| formula | space group | system | theory | remark | result |
|---|---|---|---|---|---|
| tetragonal tungsten nitride W$_{2}$N | I4$_{1}$/amd | freestanding (100) thin film (t = 0.21 nm), 1-atomic-layer slab, [010] transport direction, 300 K | RPBE on rescaled r²SCAN geometries | not checked against measurements | ballistic conductance per width 2.22 G₀/nm; ballistic conductance per cross-sectional area 0.793 ×10¹⁵ S/m²; ratio to the bulk's ballistic conductance per area 0.898; ratio to the bulk's conductivity (at the same constant relaxation time) 0.679; share of the ballistic conductance in the better-conducting spin channel 50 % |
| a Ga vacancy near the interface of Al2O3 on Ga-terminated GaAs(001) | - | 0.1 Å into the GaAs from interface 1, the upper cation-terminated (001) face of GaAs against Al2O3, at a site bonded to 2 As + 3 O, Fermi level at the VBM of GaAs, against α-Ga | r2SCAN | one site in one model; includes a wider rearrangement of the stack; not converged with the cell's size; not checked against measurements | formation energy (charge 0) 3.12 eV; formation energy (charge -2) 3.46 eV; formation energy (charge -3) 3.84 eV |
| IrSi | Pnma | free-standing 1.05 nm diameter [010] nanowire, 20 atoms per repeat, as Ir10Si10 | r2SCAN | magnetic here, unlike the bulk, perhaps spuriously | mean change in bond length on relaxing from the ideal cut -1.2 %; largest distance between nuclei across the wire 9.2 Å |
| an extra Rh atom in amorphous Y2Si2O7 | - | Fermi level at mid-gap | PBEsol on r²SCAN geometries | not checked against measurements; a learned potential made the glass | most stable charge state 1 e |
| a regular Si-Si bond with added OH near the interface of Si4O5N2 on Si(001) | - | 1.0 Å into the Si from interface 1 | HSE06 | one site in one model; a lower structure may be missing; its rebonding leaves an atom further out short of a bond; the defect moves or rebonds away from this site; not checked against measurements | binding energy (positive if bound) relative to a free OH radical (charge 0 before and after) 2.73 eV |
| oxygen interstitial in melt-quenched amorphous InGaZnO$_{4}$ (270 K/ps) | - | - | HSE06 | a learned potential made the glass; not checked against measurements; it may sooner change its charge at most sites; a lower hop is often missed | standard deviation over sites of the lowest single-hop barrier (charge 0, the O-O bond passes to another pair of O) 0.22 eV |
| the gas-phase protolysis WCl6 + CH3SH → W(CH3S)Cl5 + HCl | - | - | transition-state theory with Eckart tunneling on PBE0-D3(BJ)//ωB97X-D3(BJ) (ωB97X-V for some structures) | the same calculation in ωB97M-V missed its lab check on rates | log10 of the rate constant in cm³ molecule⁻¹ s⁻¹ (100 °C, high-pressure limit) -24.8; log10 of the rate constant in cm³ molecule⁻¹ s⁻¹ (200 °C, high-pressure limit) -22.5; log10 of the rate constant in cm³ molecule⁻¹ s⁻¹ (300 °C, high-pressure limit) -20.9; log10 of the rate constant in cm³ molecule⁻¹ s⁻¹ (400 °C, high-pressure limit) -19.8 |
| α-cristobalite SiO2(101) with 4.9 single silanols per nm² | - | band of the O-H stretch of hydrogen-bonded OH bonded to Si (the 4th highest in wavenumber of 4 such; one mode per cell) at the reacting site before the step Si-O-H* + HfCl4 → Si-O-HfCl3* + HCl (earlier: SiCl4 binds at O-H and loses Cl as HCl, then H2O replaces the grafted group's Cl with OH, releasing HCl (three times)), 1.6 nm² cell | rev-vdW-DF2 | not checked against measurements | infrared intensity (per cell, field normal to the surface) 7.3 km/mol |
| an O vacancy near the interface of amorphous Al2O3 on β-Ga2O3(-201) | - | 1.4 Å into the amorphous Al2O3 from interface 1, at a site bonded to 3 Al | r2SCAN | one site in one model; one charge is only metastable; a lower structure may be missing; the same calculation in HSE06 missed its lab check | transition level above valence band of β-Ga2O3 (+2/+1) 3.21 eV |
| amorphous In-Ga-Zn oxide (In:Ga:Zn = 3:1:2) | - | O atom (neighbours Zn at 2.04 Å (which has 5 O), In at 2.10 Å (5 O), In at 2.18 Å (5 O), In at 2.28 Å (5 O); 2.36 Å from the defect) at an O vacancy (charge +2; the missing O was bonded to 4 In; nearest metals In at 2.3 Å, In at 2.4 Å, In at 2.5 Å, In at 2.6 Å and Ga at 3.5 Å), 1 eV broadening, energy scale calibrated to ZnO's measured peak | r²SCAN with half a core hole | such values missed their lab check; a learned potential made the glass | onset of the O K-edge absorption (where the cross-section reaches 0.25 Mb) 531.22 eV; centroid of the O K-edge absorption (over 528 to 548 eV) 538.52 eV; peak energy of the O K-edge absorption (1st of 5 peaks) 532.8 eV; peak energy of the O K-edge absorption (2nd of 5 peaks) 535.8 eV; peak energy of the O K-edge absorption (3rd of 5 peaks) 538.7 eV; peak energy of the O K-edge absorption (4th of 5 peaks) 542.1 eV |
| rhombohedral lead zirconium titanium oxide Pb$_{2}$ZrTiO$_{6}$ | R3m | Ag$_{\mathrm{i}}$ | DD-RSH-CAM | a lower state may be missing; this method missed its lab check on levels | zero phonon line (electron capture at charge +2) 3.15 eV; relaxation energy (electron capture at charge +2) 1.14 eV; mean phonon energy (electron capture at charge +2) 61 meV; lower bound on the Huang Rhys factor (electron capture at charge +2) 18.5; classical barrier to nonradiative capture (electron capture at charge +2) 0.89 eV; emission peak if radiative (electron capture at charge +2) 2.01 eV |
| oxygen loss from adsorbed HCHO (HCHO* → CH$_{2}$* + O*) on the Si/Ti-terminated C54-TiSi$_{2}$(131) slab with bulk axes a < b < c | - | - | rev-vdW-DF2 | this method missed its lab check | activation barrier from the adsorbed reactant 0.77 eV; energy of the transition state relative to the gas-phase reactant -1.54 eV |
| CH$_{3}$OH* → CH$_{3}$O* + H* on Ru(0001) with 1.3 2,4-dimethylpentadienyl ligands per nm² preadsorbed | - | 1.59 nm² cell, dmpd: 2,4-dimethylpentadienyl | optB88-vdW//rev-vdW-DF2 | not checked against measurements | reaction energy (each species adsorbed separately) -0.58 eV |
| hydroxylated w-ZnO(10$\bar{1}$0), 3.0 OH_t + 3.0 OH_b + 3.0 H$_{2}$O per nm² | - | surface O atom (bonded to H and Zn, and to Al of the adsorbate; donating an H bond to O; 0.1 Å above the adsorbate-free surface's top heavy atom) beside the adsorbed product of the step O-H* + AlCl3 → O-AlCl2* + HCl, 0.75 nm⁻² coverage | r²SCAN on r²SCAN+rVV10 geometries | the product may have lower forms | Bader charge of O (ground state) -1.47 e; Bader charge of O (with the core hole, counting its charge) -0.88 e |
| aqueous conversion of [Zr(HPO4)2(OH)(H2O)2]⁻ (pentagonal bipyramidal, singlet, ligand bound by 4 phosphoryl O, protonated at phosphoryl O ×2) to [Zr(HPO4)2(OH)(H2O)3]⁻ (pentagonal bipyramidal, singlet, ligand bound by 3 phosphoryl O, protonated at phosphoryl O ×2) | - | balanced by liquid water; ligand, in any protonation state: phosphate | r²SCAN-D4/SMD//B3LYP-D4 with no outer waters | not checked against measurements | standard Gibbs energy change at 25 °C 0.8 kJ/mol |
| reactant complex of the gas-phase protolysis TaH3Cp2 + HCOOH → TaH2(HCOO)Cp2 + H2 | - | S = 0 | PW6B95-D3(BJ)//ωB97X-D3(BJ) | not checked against measurements | enthalpy at 298 K relative to the separated reactants -38.5 kJ/mol |